DFT results

[optB88-vdW on rev-vdW-DF2 geometries] bare rutile SnO2(110), ordered monolayer of the thiol C4H10S (R-SH → RS* + H*, R = butyl, H* on a surface anion), 3.11 molecules per nm², 2 per cell (remark: not checked against measurements; sensitive to the slab's thickness): monolayer formation energy per molecule from the uncoated substrate and the vapor (negative values favorable) = -2.24 eV
[PBEsol on HSE06 geometries] Si2N2O (Cmc21), fluorine replacing oxygen complexed with a nitrogen vacancy (FO–VN), charge +1, spin 1/2, about C1 symmetry, nucleus: Si with 1 O at 1.62 Å and 3 N at 1.71 to 1.72 Å, 2.92 Å from the atom with the most spin (remark: this charge is never the stable one; the isotropic part lacks core polarization): isotropic part of the ²⁹Si hyperfine tensor = -20.5 MHz, axial spin-dipolar term b of the ²⁹Si A-tensor (A∥ = a_iso + 2b) = -1.77 MHz
[HSE06 ΔSCF on r2SCAN+rVV10 geometries] bare α-Al2O3(0001), C atom (in CH3; bonded to 3 H, and to Al of the surface) of reacted ZnMe2 (split into CH3Zn (on O) and CH3 (on Al)), coverage 0.73 per nm² (remark: not checked against measurements; other products may be lower): core-level C 1s binding-energy shift (relative to C bonded to 3 H and Zn in gaseous ZnMe2) = -2.07 eV
[LDA] Hf0.5Zr0.5O2 (polar orthorhombic Pca2₁) doped with Ga on 12.5% of the cation sublattice and charge-balanced by vacancies on 3.12% of O sites, (111) film at +2% biaxial strain, one quasi-random Hf14Zr14Ga4O62 cell (remark: not checked against measurements; the polar phase is strongly distorted): cell length a = 5.214 Å, lattice parameter b = 4.995 Å, unit-cell edge c = 5.071 Å